First-principles data

| Crystal | System | Theory | Remark | Result |
|---|---|---|---|---|
| beryllium–technetium neutral-atom pair in isolation | head-on impact, CM-frame energies, lowest electronic state obtained | scalar-relativistic r2SCAN | not checked against measurements | turning-point distance for a collision energy of 300 eV 0.543 angstrom; turning-point distance for a collision energy of 1000 eV 0.3539 angstrom; turning-point distance for a collision energy of 3000 eV 0.2133 angstrom |
| cobalt–ruthenium neutral-atom pair in isolation | head-on impact, CM-frame energies, lowest electronic state obtained | scalar-relativistic r2SCAN | not checked against measurements; r2SCAN's free Co atom has a configuration that isn't the lowest in CCSD(T) | turning-point distance for a collision energy of 1 eV 1.637 angstrom; turning-point distance for a collision energy of 3 eV 1.563 angstrom; turning-point distance for a collision energy of 10 eV 1.413 angstrom; turning-point distance for a collision energy of 30 eV 1.231 angstrom; turning-point distance for a collision energy of 100 eV 1.009 angstrom; turning-point distance for a collision energy of 300 eV 0.802 angstrom |
| molybdenum–lead neutral-atom pair in isolation | head-on impact, CM-frame energies, lowest electronic state obtained | scalar-relativistic CCSD(T) | not checked against measurements | turning-point distance for a collision energy of 300 eV 0.995 angstrom; turning-point distance for a collision energy of 1000 eV 0.746 angstrom; turning-point distance for a collision energy of 3000 eV 0.545 angstrom |
| an isolated pair of neutral Li and Hg atoms | lowest electronic state found, head-on collision, by centre-of-mass energy | scalar-relativistic Hartree-Fock | not checked against measurements | turning-point distance for a collision energy of 1 eV 2.139 angstrom; turning-point distance for a collision energy of 3 eV 1.779 angstrom; turning-point distance for a collision energy of 10 eV 1.384 angstrom; turning-point distance for a collision energy of 30 eV 1.074 angstrom; turning-point distance for a collision energy of 100 eV 0.783 angstrom; turning-point distance for a collision energy of 300 eV 0.554 angstrom |